Calculations on a (100)-oriented film of Sc4SiPS2 (roughly 10 Å in thickness, outermost Sc sites occupied by Lu) with HSE (remark: doubtful) yield a density of states within about 0.2 eV of the Fermi level of 0.201 states/eV per atom. Calculations on BaRh2In in R-3m with optB86b-vdW yield a density of states within about 0.2 eV of the Fermi level of 0.774 states/eV per atom and a mean Fermi velocity of 3.511 10⁵ m/s. With HSE, we obtain for tetragonal FeTi2Si2 in P4/mbm, No. 127 a density of states within about 0.2 eV of the Fermi level of 0.278 states/eV per atom, a spin polarisation near the Fermi level of -11.21 % and a largest spin moment on one atom of 2.868 μB. With rVV10, we obtain for a freestanding sheet of orthorhombic TaWS4 in Pmmn, No. 59 (2-layer slab) a density of states within about 0.2 eV of the Fermi level of 0.433 states/eV per atom.